With DFT (r2SCAN), we obtain for CoIr4 (I4/m) an energy of formation of 0.01 eV per atom. With r²SCAN+U, we obtain for SrBiMn2O6 (Cm) an electrons per atom (filled shells, O 2p) of 5.1 and a band centre from the Fermi level (filled shells, O 2p) of -3.46 eV. Calculations on Y3VPd12 (P4/mmm) with DFT (r2SCAN) yield a states at the Fermi level per eV per atom of its element (Y 4d) of 0.27, a states at the Fermi level per eV per atom of its element (V 3d) of 1.61 and a states at the Fermi level per eV per atom of its element (Pd 4d) of 0.17. Calculations on YHfPd6 (P4/mmm) with DFT (r2SCAN) yield an elastic constant (C11) of 242 GPa, an elastic constant (C12) of 124 GPa, an elastic constant (C13) of 122 GPa, an elastic constant (C33) of 238 GPa, an elastic constant (C44) of 88.6 GPa and an elastic constant (C66) of 93.0 GPa.